Q: What does r2SCAN give for Ti₈C₃P₂N₃ (P-3m1)?
A: The principal component of the electric field gradient at the phosphorus site is -3.43 ×10²¹ V/m² and the asymmetry parameter η of the P EFG tensor is 0.00.

Q: What does r2SCAN give for Li₃SrP₂ (C2/m)?
A: The principal component of the electric field gradient at the strontium site is 1.92 ×10²¹ V/m², the asymmetry parameter η of the Sr EFG tensor is 0.52, the absolute value of the nuclear quadrupole coupling constant of strontium is 14.2 MHz and the highest nuclear quadrupole resonance frequency of strontium is 2.31 MHz.

Q: What does r2SCAN give for Na2RuOsO6 (P21/c)?
A: The principal component of the electric field gradient at the sodium site is -0.68 ×10²¹ V/m², the asymmetry parameter η of the Na EFG tensor is 0.51, the absolute value of the nuclear quadrupole coupling constant of sodium is 1.72 MHz, the highest nuclear quadrupole resonance frequency of sodium is 0.894 MHz, the principal component of the electric field gradient at the ruthenium site is 0.69 ×10²¹ V/m² and the asymmetry parameter η of the Ru EFG tensor is 0.91.

Q: What does r2SCAN give for RaRuTeO₆ (P312)?
A: The principal component of the electric field gradient at the radium site is -27.3 ×10²¹ V/m², the asymmetry parameter η of the Ra EFG tensor is 0.00, the principal component of the electric field gradient at the ruthenium site is -18.4 ×10²¹ V/m², the asymmetry parameter η of the Ru EFG tensor is 0.00, the absolute value of the nuclear quadrupole coupling constant of ruthenium is 205 MHz and the highest nuclear quadrupole resonance frequency of ruthenium is 61.4 MHz.

Task: estimate the r2SCAN+rVV10 result for BaHgPaCl₆ (P-31c).
Answer: principal component of the electric field gradient at the barium site 5.39 ×10²¹ V/m², asymmetry parameter η of the Ba EFG tensor 0.00, absolute value of the nuclear quadrupole coupling constant of barium 30.7 MHz, highest nuclear quadrupole resonance frequency of barium 15.4 MHz, principal component of the electric field gradient at the chlorine site 2.87 ×10²¹ V/m² and asymmetry parameter η of the Cl EFG tensor 0.52

Q: What does r2SCAN give for YAlSn₂ (P4/mmm)?
A: The principal component of the electric field gradient at the yttrium site is 0.09 ×10²¹ V/m², the asymmetry parameter η of the Y EFG tensor is 0.00, the principal component of the electric field gradient at the aluminum site is 1.79 ×10²¹ V/m², the asymmetry parameter η of the Al EFG tensor is 0.00, the absolute value of the nuclear quadrupole coupling constant of aluminum is 6.35 MHz and the highest nuclear quadrupole resonance frequency of aluminum is 1.90 MHz.

Q: What does r2SCAN give for V4InGeC2 (P-6m2)?
A: The principal component of the electric field gradient at the indium site is -19.0 ×10²¹ V/m², the asymmetry parameter η of the In EFG tensor is 0.00, the absolute value of the nuclear quadrupole coupling constant of indium is 356 MHz, the highest nuclear quadrupole resonance frequency of indium is 59.3 MHz, the principal component of the electric field gradient at the germanium site is -17.5 ×10²¹ V/m² and the asymmetry parameter η of the Ge EFG tensor is 0.00.

Q: What does r2SCAN give for CaP₂O₆ (C2/c)?
A: The principal component of the electric field gradient at the calcium site is 2.79 ×10²¹ V/m², the asymmetry parameter η of the Ca EFG tensor is 0.60, the absolute value of the nuclear quadrupole coupling constant of calcium is 2.75 MHz, the highest nuclear quadrupole resonance frequency of calcium is 0.567 MHz, the principal component of the electric field gradient at the phosphorus site is -7.69 ×10²¹ V/m² and the asymmetry parameter η of the P EFG tensor is 0.34.

Task: estimate the r2SCAN+rVV10 result for C₂₈H₂₄N₈O₁₀Zn (P-1).
Answer: principal component of the electric field gradient at the zinc site -2.98 ×10²¹ V/m², asymmetry parameter η of the Zn EFG tensor 0.41, absolute value of the nuclear quadrupole coupling constant of zinc 8.78 MHz and highest nuclear quadrupole resonance frequency of zinc 2.55 MHz

Q: What does r2SCAN give for Ti2Pt2AlSb (I-42d)?
A: The principal component of the electric field gradient at the titanium site is -2.27 ×10²¹ V/m², the asymmetry parameter η of the Ti EFG tensor is 0.94, the absolute value of the nuclear quadrupole coupling constant of titanium is 13.6 MHz, the highest nuclear quadrupole resonance frequency of titanium is 2.64 MHz, the principal component of the electric field gradient at the aluminum site is -0.191 ×10²¹ V/m² and the asymmetry parameter η of the Al EFG tensor is 0.00.

Q: What does r2SCAN+rVV10 give for ordered Sr₀.₅Ca₀.₅Po (R-3m)?
A: The principal component of the electric field gradient at the strontium site is -0.30 ×10²¹ V/m², the asymmetry parameter η of the Sr EFG tensor is 0.00, the absolute value of the nuclear quadrupole coupling constant of strontium is 2.24 MHz, the highest nuclear quadrupole resonance frequency of strontium is 0.373 MHz, the principal component of the electric field gradient at the calcium site is 0.132 ×10²¹ V/m² and the asymmetry parameter η of the Ca EFG tensor is 0.00.

Q: What does r2SCAN+U give for LiAc₃Fe₂O₉ (P-3m1)?
A: The principal component of the electric field gradient at the lithium site is -0.07 ×10²¹ V/m², the asymmetry parameter η of the Li EFG tensor is 0.00, the absolute value of the nuclear quadrupole coupling constant of lithium is 0.066 MHz, the highest nuclear quadrupole resonance frequency of lithium is 0.033 MHz, the principal component of the electric field gradient at the iron site is 1.06 ×10²¹ V/m² and the asymmetry parameter η of the Fe EFG tensor is 0.00.

Task: estimate the r2SCAN result for Sr8Cu4Mn6O15S4 (C2/m).
Answer: principal component of the electric field gradient at the sulfur site 1.89 ×10²¹ V/m², asymmetry parameter η of the S EFG tensor 0.12, absolute value of the nuclear quadrupole coupling constant of sulfur 3.17 MHz and highest nuclear quadrupole resonance frequency of sulfur 1.59 MHz

Task: estimate the r2SCAN result for Pd₁₂AgSn₃ (P4/mmm).
Answer: principal component of the electric field gradient at the silver site 0.64 ×10²¹ V/m² and asymmetry parameter η of the Ag EFG tensor 0.00

Task: estimate the r2SCAN result for Y₂Pt₅Cu₂Zn (P4/mbm).
Answer: principal component of the electric field gradient at the zinc site -2.04 ×10²¹ V/m², asymmetry parameter η of the Zn EFG tensor 0.00, absolute value of the nuclear quadrupole coupling constant of zinc 6.00 MHz and highest nuclear quadrupole resonance frequency of zinc 1.80 MHz

Task: estimate the r2SCAN result for ScNi₄As₂ (P4₂/mnm).
Answer: principal component of the electric field gradient at the scandium site -1.21 ×10²¹ V/m², asymmetry parameter η of the Sc EFG tensor 0.19, absolute value of the nuclear quadrupole coupling constant of scandium 6.41 MHz, highest nuclear quadrupole resonance frequency of scandium 1.37 MHz, principal component of the electric field gradient at the nickel site -1.23 ×10²¹ V/m² and asymmetry parameter η of the Ni EFG tensor 0.12

Task: estimate the r2SCAN result for La₂Pd₄In₃ (Cmce).
Answer: principal component of the electric field gradient at the lanthanum site -5.74 ×10²¹ V/m², asymmetry parameter η of the La EFG tensor 0.81, absolute value of the nuclear quadrupole coupling constant of lanthanum 28.6 MHz and highest nuclear quadrupole resonance frequency of lanthanum 5.70 MHz

Task: estimate the r2SCAN result for Zr2TiNiPd3As4 (Pm).
Answer: principal component of the electric field gradient at the titanium site -1.06 ×10²¹ V/m², asymmetry parameter η of the Ti EFG tensor 0.58, absolute value of the nuclear quadrupole coupling constant of titanium 6.33 MHz, highest nuclear quadrupole resonance frequency of titanium 1.31 MHz, principal component of the electric field gradient at the nickel site 1.06 ×10²¹ V/m² and asymmetry parameter η of the Ni EFG tensor 0.27

Task: estimate the r2SCAN result for CaPd₃Sn (Cmcm).
Answer: principal component of the electric field gradient at the calcium site 1.84 ×10²¹ V/m², asymmetry parameter η of the Ca EFG tensor 0.46, absolute value of the nuclear quadrupole coupling constant of calcium 1.82 MHz, highest nuclear quadrupole resonance frequency of calcium 0.381 MHz, principal component of the electric field gradient at the tin site -15.0 ×10²¹ V/m² and asymmetry parameter η of the Sn EFG tensor 0.47

Q: What does r2SCAN give for K3GeF7 (P4/mbm)?
A: The principal component of the electric field gradient at the germanium site is 0.95 ×10²¹ V/m², the asymmetry parameter η of the Ge EFG tensor is 0.09, the absolute value of the nuclear quadrupole coupling constant of germanium is 4.51 MHz and the highest nuclear quadrupole resonance frequency of germanium is 0.751 MHz.

Q: What does r2SCAN give for Ca₂Pd₃Au₉ (C222)?
A: The principal component of the electric field gradient at the calcium site is 1.16 ×10²¹ V/m², the asymmetry parameter η of the Ca EFG tensor is 0.02, the absolute value of the nuclear quadrupole coupling constant of calcium is 1.14 MHz and the highest nuclear quadrupole resonance frequency of calcium is 0.245 MHz.

Task: estimate the r2SCAN result for Mg₄Pd₂Pt (R-3m).
Answer: principal component of the electric field gradient at the palladium site 1.03 ×10²¹ V/m², asymmetry parameter η of the Pd EFG tensor 0.00, absolute value of the nuclear quadrupole coupling constant of palladium 16.4 MHz and highest nuclear quadrupole resonance frequency of palladium 4.92 MHz

Task: estimate the r2SCAN+rVV10 result for Na₃Tl₃CdCl₈ (R-3m).
Answer: principal component of the electric field gradient at the sodium site 0.25 ×10²¹ V/m², asymmetry parameter η of the Na EFG tensor 0.07, absolute value of the nuclear quadrupole coupling constant of sodium 0.618 MHz, highest nuclear quadrupole resonance frequency of sodium 0.309 MHz, principal component of the electric field gradient at the thallium site -8.64 ×10²¹ V/m² and asymmetry parameter η of the Tl EFG tensor 0.26

Q: What does r2SCAN give for Sr₂Ni₄ZnSb₃ (P-4m2)?
A: The principal component of the electric field gradient at the strontium site is 0.53 ×10²¹ V/m², the asymmetry parameter η of the Sr EFG tensor is 0.69, the absolute value of the nuclear quadrupole coupling constant of strontium is 3.88 MHz, the highest nuclear quadrupole resonance frequency of strontium is 0.620 MHz, the principal component of the electric field gradient at the zinc site is 2.99 ×10²¹ V/m² and the asymmetry parameter η of the Zn EFG tensor is 0.00.